First-principles data

compound; case; theory; remark; O K-edge XAS onset energy averaged over 64 sites (at a cross section of 0.25 Mb, broadened by 1 eV, aligned to the experimental ZnO peak) [eV]; O K-edge onset (σ = 0.25 Mb, 1 eV broadening, calibrated to expt. ZnO peak, min. of 64 sites) [eV]; upper end of the range of oxygen K-edge onsets across 64 sites (defined at 0.25 Mb, 1 eV spectral broadening, energy axis calibrated with the measured ZnO peak) [eV]; 1σ(E_onset) for O K-edge absorption over 64 sites [eV]; average O K-edge NEXAFS onset energy (27 sites each bonded to 2 Ga and 1 Zn, 0.25 Mb cross-section criterion, 1 eV broadening, aligned using the experimental ZnO peak) [eV]; mean O K-edge NEXAFS onset of the 26 sites having 3 Ga as bonded neighbours (threshold of 0.25 Mb, spectra broadened by 1 eV and calibrated to the experimental peak of ZnO) [eV]
amorphous oxide of Ga and Zn in the atomic ratio 5:1; random O atom, defects: none; LAK with a full core hole on r²SCAN geometries; "such values missed their lab check; a learned potential made the glass"; 532.68; 531.47; 533.50; 0.44; 532.49; 532.91